Calculated properties

r²SCAN gives CuGaCl4 (I-4, no. 82) an elastic tensor component C33 of 24.00 GPa, an elastic tensor component C44 of 11.45 GPa, a ν (Hill average) of 0.217, a polycrystalline longitudinal elastic wave velocity vl of 2.564 km s⁻¹, a polycrystalline transverse sound velocity of 1.542 km s⁻¹ and a Debye temperature ΘD from the average sound velocity of 173.6 K.